formula; symmetry; functional; WF [eV]
IrMn5(110) surface; Cmmm; DFT-r2SCAN; 3.70